Calculated properties

- InP, (110)-oriented surface, 12.5 Å slab: PBE+D3(BJ) (remark: doubtful: it includes the strain energy of another functional's geometry) γ_surf 0.8 J m⁻² [experimental value: surface energy 0.86 J/m² (single crystal, (110) face, indentation bend fracture)]